DFT results

Within r2SCAN-D4//ωB97X-D3(BJ), the gas-phase dissociative ionization e⁻ + MoCl3(NEt2) → MoCl2(NEt2)⁺ (rearranged) + Cl + 2 e⁻ (remark: not checked against measurements) is found to have a thermochemical onset at 0 K of 10.94 eV. Within B2GP-PLYP-D3(BJ)//ωB97X-D3(BJ), the gas-phase dissociative ionization e⁻ + Al(tBu)2 → Al(tBu)⁺ + tBu + 2 e⁻ (remark: not checked against measurements) is found to have a thermochemical onset at 0 K of 8.25 eV. the gas-phase dipolar dissociation e⁻ + HSCH2CH2SH → CH2SH⁺ + CH2SH⁻ + e⁻ (parent molecule: 1,2-ethanedithiol) was studied in r2SCAN-D4//ωB97X-D3(BJ) (remark: not checked against measurements), where its thermochemical onset at 0 K equals 10.22 eV. the gas-phase dissociative electron attachment e⁻ + Si(allyl)F3 → Si(allyl)F2 + F⁻ was studied in ωB97M-V//ωB97X-D3(BJ) (remark: not checked against measurements), where its thermochemical onset at 0 K equals 3.39 eV. the gas-phase dissociative electron attachment e⁻ + AlMeBr2 → AlMeBr + Br⁻ was studied in r2SCAN-D4//ωB97X-D3(BJ) (remark: not checked against measurements), where its thermochemical onset at 0 K equals 0.99 eV. the gas-phase dissociative electron attachment e⁻ + AlMe2(NMe3) → AlMe2⁻ + NMe3 was studied in B2GP-PLYP-D3(BJ)//ωB97X-D3(BJ) (remark: not checked against measurements), where its thermochemical onset at 0 K equals 0.21 eV. Within ωB97M-V//ωB97X-D3(BJ), the gas-phase ion-pair formation e⁻ + HfCl3(NEtMe) → HfCl3⁻ + NEtMe⁺ (rearranged) + e⁻ (remark: not checked against measurements) is found to have a thermochemical onset at 0 K of 8.07 eV. Within B2GP-PLYP-D3(BJ)//ωB97X-D3(BJ), the gas-phase dissociative electron attachment e⁻ + SiF3(OMe) → SiF2(OMe) + F⁻ (remark: not checked against measurements) is found to have a thermochemical onset at 0 K of 3.62 eV. Within ωB97M-V//ωB97X-D3(BJ), the gas-phase dissociative ionization e⁻ + Hf(OMe)4(NCMe) → Hf(OMe)4 + MeCN⁺ + 2 e⁻ (NCMe: acetonitrile) (remark: not checked against measurements) is found to have a thermochemical onset at 0 K of 12.17 eV. dissociative electron ionisation of an isolated WO(NH2)2 molecule into WO(NH2)⁺, neutral NH2 and 2 outgoing electrons was studied in ωB97M-V//ωB97X-D3(BJ) (remark: not checked against measurements; a ground state's spin is unsure), where its thermochemical onset at 0 K equals 12.36 eV. Within r2SCAN-D4//ωB97X-D3(BJ), the gas-phase ion-pair formation e⁻ + 1,3-C4F6 → CF2CFCFCF⁺ (rearranged) + F⁻ + e⁻ (parent molecule: hexafluoro-1,3-butadiene) (remark: not checked against measurements) is found to have a thermochemical onset at 0 K of 9.23 eV. Within PBE0-D3(BJ)//ωB97X-D3(BJ), the gas-phase dissociative ionization e⁻ + Ru(tBu-dad) → Ru + tBu-dad⁺ + 2 e⁻ (tBu-dad: 1,4-di-tert-butyl-1,4-diazabutadiene) (remark: not checked against measurements; a ground state's spin is unsure; an atom's spin-orbit lowering may be too small) is found to have a thermochemical onset at 0 K of 10.52 eV. dissociative electron ionisation of an isolated SnCl3(OAc) molecule into SnCl3⁺, neutral OAc and 2 outgoing electrons was studied in B2GP-PLYP-D3(BJ)//ωB97X-D3(BJ) (remark: not checked against measurements), where its thermochemical onset at 0 K equals 12.27 eV. Within B2GP-PLYP-D3(BJ)//ωB97X-D3(BJ), the gas-phase dissociative ionization e⁻ + W(CO)4(CNMe) → W(CO)3(CNMe) + CO⁺ + 2 e⁻ (CNMe: methyl isocyanide) (remark: not checked against measurements) is found to have a thermochemical onset at 0 K of 16.03 eV. Within PBE0-D3(BJ)//ωB97X-D3(BJ), the gas-phase DEA reaction PtO(OH) + e⁻ → Pt(OH)⁻ + O (remark: not checked against measurements) is found to have a thermochemical onset at 0 K of 2.56 eV. Within ωB97M-V//ωB97X-D3(BJ), the gas-phase DEA reaction MnCl3 + e⁻ → MnCl2⁻ + Cl (remark: not checked against measurements) is found to have a thermochemical onset at 0 K of -0.02 eV. Br⁻ production by DEA to gas-phase SbCl2Br with SbCl2 as the neutral fragment was studied in B2GP-PLYP-D3(BJ)//ωB97X-D3(BJ) (remark: not checked against measurements), where its thermochemical onset at 0 K equals -0.44 eV. the gas-phase DEA reaction SiBrI3 + e⁻ → SiBrI2⁻ + I was studied in B2GP-PLYP-D3(BJ)//ωB97X-D3(BJ) (remark: not checked against measurements), where its thermochemical onset at 0 K equals -0.29 eV. Within r2SCAN-D4//ωB97X-D3(BJ), the electron-induced dipolar dissociation of gaseous SiOF(OH) into O⁻ and SiF(OH)⁺ (remark: not checked against measurements) is found to have a thermochemical onset at 0 K of 13.73 eV. the gas-phase ion-pair formation e⁻ + GaEt2Cl → GaEt2⁺ + Cl⁻ + e⁻ was studied in r2SCAN-D4//ωB97X-D3(BJ) (remark: not checked against measurements), where its thermochemical onset at 0 K equals 6.97 eV. Within r2SCAN-D4//ωB97X-D3(BJ), the gas-phase ion-pair formation e⁻ + HfH(iPr)3 → HfH(iPr)2⁺ (rearranged) + iPr⁻ + e⁻ (remark: not checked against measurements) is found to have a thermochemical onset at 0 K of 8.65 eV. the gas-phase dissociative ionization e⁻ + SnBrI2 → SnBrI + I⁺ + 2 e⁻ was studied in PBE0-D3(BJ)//ωB97X-D3(BJ) (remark: not checked against measurements), where its thermochemical onset at 0 K equals 11.44 eV. the gas-phase ion-pair formation e⁻ + ReO(NH2) → Re(NH2)⁺ + O⁻ + e⁻ was studied in ωB97M-V//ωB97X-D3(BJ) (remark: not checked against measurements), where its thermochemical onset at 0 K equals 12.48 eV. Within ωB97M-V//ωB97X-D3(BJ), the gas-phase dissociative ionization e⁻ + MoMeF4 → MoMeF3 + F⁺ + 2 e⁻ (remark: not checked against measurements) is found to have a thermochemical onset at 0 K of 21.49 eV. Within B2GP-PLYP-D3(BJ)//ωB97X-D3(BJ), the gas-phase dissociative electron attachment e⁻ + iPrNH2 → NHiPr⁻ + H (parent molecule: isopropylamine) (remark: not checked against measurements) is found to have a thermochemical onset at 0 K of 3.47 eV. Within B2GP-PLYP-D3(BJ)//ωB97X-D3(BJ), the gas-phase ion-pair formation e⁻ + VO(OiPr)2 → V(OiPr)2⁺ + O⁻ + e⁻ (remark: not checked against measurements) is found to have a thermochemical onset at 0 K of 11.75 eV. the gas-phase ion-pair process e⁻ + Hf(OH)3 → Hf(OH)2⁺ + OH⁻ + e⁻ was studied in PBE0-D3(BJ)//ωB97X-D3(BJ) (remark: not checked against measurements), where its thermochemical onset at 0 K equals 10.27 eV. Within CCSD(T)//ωB97X-D3(BJ), the gas-phase dissociative electron attachment e⁻ + SiH3(NHtBu) → SiH2(NHtBu) + H⁻ (remark: not checked against measurements) is found to have a thermochemical onset at 0 K of 3.11 eV. Within CCSD(T)//ωB97X-D3(BJ), F⁻ production by DEA to gas-phase TaF2(OH) with TaF(OH) as the neutral fragment (remark: not checked against measurements; a ground state's spin is unsure) is found to have a thermochemical onset at 0 K of 3.32 eV. dissociative electron attachment to gas-phase PtBr(CO)2 producing PtBr(CO)⁻ and CO was studied in B2GP-PLYP-D3(BJ)//ωB97X-D3(BJ) (remark: not checked against measurements), where its thermochemical onset at 0 K equals -2.68 eV. SnH2⁻ formation by dissociative electron capture in gaseous SnH2(vinyl) with loss of a C2H3 radical was studied in B2GP-PLYP-D3(BJ)//ωB97X-D3(BJ) (remark: not checked against measurements), where its thermochemical onset at 0 K equals 0.96 eV. Within PBE0-D3(BJ)//ωB97X-D3(BJ), the gas-phase dissociative electron attachment e⁻ + PbCl3 → PbCl2⁻ + Cl (remark: not checked against measurements) is found to have a thermochemical onset at 0 K of -0.58 eV.